Crystal  Space group  Case  Theory  Remark  Surface energy [J/m²]
Ti3V2C5  C2/m  (010) slab, film thickness 8.4 Å  HSE06 hybrid DFT  doubtful: it includes the strain energy of another functional's geometry  1.53